Simulation summary

Q: What does r2SCAN+rVV10 give for the reaction O-Sn(NMe2)3* + OH → O-Sn(NMe2)2(OH)* + NMe2 (ligand's substitution by a radical; following O-H* + Sn(NMe2)4 → O-Sn(NMe2)3* + HNMe2; the grafted Sn is bonded to one O and one OH of the surface) on hydroxylated rutile SnO2(110) with 4.7 on-top OH and 4.7 bridging OH per square nanometre (1.29 nm² surface cell) (remark: sensitive to the slab's thickness; the starting surface has a lower form)?
A: The ΔZPE of reaction (separated reactants → separated products) is 0.03 eV.

Q: What does r2SCAN+rVV10 give for the reaction Si-N + HBr → Si-Br + H-N of one molecule with one Si-N bond in Si28B24N54C8H10 model of amorphous SiBCN with 8 at.% hydrogen (one typical scissile bond (1.69 Å), attack at Si bearing 3 N and 1 C, leaving-group N attached to 1 H and 2 Si at 110° and 123° to the scissile bond) (remark: the glass is a bond-switching model; other bonds change too; this glass's gap and easiest reactions may be those of defects; the molecule splits at another bond first)?
A: The zero-point energy correction to the reaction energy (relative to the free gas and the empty glass) is 0.20 eV.

Q: What does r2SCAN+rVV10 give for the reaction SiH3(g) + H* → SiH4(g) (abstraction by a radical) at a surface Sn atom next to Ge on H-covered Ge(001)-2×1 (2.56 nm² surface cell)?
A: The ΔZPE of reaction (separated reactants → separated products) is 0.10 eV.

Task: estimate the r2SCAN+rVV10 result for the reaction SiH4(g) + H* → SiH3* + H2(g) (exchange with a surface group; the molecule's Si atom gives one of its own H atoms to the leaving group, and takes the surface's) at a surface Si atom on H-covered 4H-SiC(0001) (0.98 nm² surface cell) (remark: the path's product lies well above the lowest).
Answer: ΔZPE of reaction (separated reactants → separated products) -0.16 eV

Task: estimate the r2SCAN+rVV10 result for the reaction O-SiH2(NEt2)* + O → O-SiH2(NEtCHMe)* + OH (hydrogen abstraction by a radical; following O-H* + SiH2(NEt2)2 → O-SiH2(NEt2)* + HNEt2; the grafted Si is bonded to one O of the surface) on (101) surface of α-cristobalite SiO2 with 4.9 Q³ silanols per nm² (1.63 nm² supercell).
Answer: ΔZPE (separated reactants → separated products) -0.14 eV

Task: estimate the r2SCAN+rVV10 result for the etch step *GaBr2 + HBr(g) → *GaBr2-Br + H (on 1 O) (HBr splitting its H-Br bond; once the site has reacted with 2 HBr) on adsorbate-free β-Ga2O3(010) (1.37 nm² surface cell) (remark: other bonds change too; the surface is metastable, as it has a lower form).
Answer: ΔZPE_rxn (separated reactants → product) 0.15 eV

Q: What does r2SCAN+rVV10 give for the reaction Si2Cl6 → SiCl3* + SiCl3* (dissociative adsorption; SiCl3 = trichlorosilyl) on bare Ge(100), with buckled dimers (p(2×2)) (1.28 nm² cell)?
A: The change in zero-point energy from the separated reactants to the product is 0.03 eV.

Q: What does r2SCAN+rVV10 give for the reaction AsH2C(CH3)3(g) → AsHC(CH3)3* + H* (dissociative adsorption) at the two atoms of one dimer (bare As and bare As) on clean (001) surface of GaAs in the c(4×4)β structure (mid-block dimer, 1.28 nm² periodic cell) (remark: other bonds change too)?
A: The change in zero-point energy from the separated reactants to the product is -0.02 eV.

Q: What does r2SCAN+rVV10 give for the reaction O-SiMe3* + WF6 → O-WF5* + SiMe3F (inhibitor's displacement; following O-H* + SiMe3(NMe2) → O-SiMe3* + HNMe2; the grafted Si is bonded to one O of the surface) on hydroxylated α-Al2O3(0001) surface (15.3 bridging OH nm⁻²) (1.37 nm² surface cell) (remark: other bonds change too)?
A: The ΔZPE of reaction (separated reactants → separated products) is 0.02 eV.

Q: What does r2SCAN+rVV10 give for the etch step (*NH)(*O)SiF2 + HF(g) → (*NH)SiF3 + *OH (HF breaking the Si-O back bond, with a neighbouring group of the surface as the proton's relay; once the site has reacted with 1 HF) on NH2/OH/NH-terminated a-Si2N2O (1.7, 3.4 and 3.4 groups/nm², respectively) (at the Si (initially F 1.58/1.60 Å, O 1.62 Å, N 1.68 Å) where the 1.62 Å bond breaks, 1.18 nm² cell area) (remark: its edge-sharing tetrahedra may be unusually reactive; one patch of a glass that a learned potential made; one site of one small amorphous model; the surface is metastable, as it has a lower form)?
A: The ΔZPE_rxn (separated reactants → product) is 0.11 eV.

Q: What does r2SCAN+rVV10 give for the etch step (*Ge)GeF3 + *Ge-F → *Ge + *Ge + GeF4(g) (GeF4 leaving, with a neighbour's F; once the site has reacted with 2 F2) on Si0.5Ge0.5(100) 2×1 with a single F bonded to each dimer atom (1.22 nm² surface cell) (remark: one random arrangement of the alloy)?
A: The ΔE_ZPE for the reaction to the separated products is -0.03 eV.

Task: estimate the r2SCAN+rVV10 result for the reaction Sn-O + HF → Sn-F + H-O of one molecule with one Sn-O bond in amorphous phase of ZnSnO3 (single reaction site chosen for low E_product, 2.03 Å bond, first shell of attacked Sn: 5 O, of leaving O: 3 Sn, θ at O = 114° and 144° relative to the bond) (remark: a learned potential made the glass; other bonds change too; the molecule splits at another bond first; the attacked bond doesn't fully break).
Answer: zero-point energy correction to the reaction energy (relative to the free gas and the empty glass) 0.11 eV

Q: What does r2SCAN+rVV10 give for the reaction Co(C5H5)(CO)* → Co(C5H5)* + CO* (further dissociation; following CoCp(CO)2 → Co(C5H5)(CO)* + CO*; the grafted Co is bonded to four Ta of the surface) on Ta(110) surface, no adsorbates or surface termination groups (1.23 nm² surface cell)?
A: The change in zero-point energy on reaction is -0.01 eV.

Q: What does r2SCAN+rVV10 give for the etch step ClF3(g) → ClF2 (on 3 La) + F (on 3 La), with the surface's La-O, La-O, La-O and O-O formed, and La-O parted (ClF3 breaking its Cl-F bond) on unpassivated hexagonal La2O3(0001) (1.20 nm² surface cell) (remark: other bonds change too)?
A: The ΔZPE_rxn (separated reactants → product) is 0.04 eV.

Q: What does r2SCAN+rVV10 give for the ligand transfer F* + Al(CH3)3 → CH3* + AlF(CH3)2, which hands CH3 to the added Al atom (originally bonded to 5 F; already with 2 CH3 in place of as many F) on alpha-AlF3 (01-12) slab with one surplus AlF3 formula unit on the surface (1.92 nm² surface cell) (remark: other bonds change too; the product has a lower form)?
A: The ΔZPE of reaction (separated reactants → separated products) is 0.00 eV.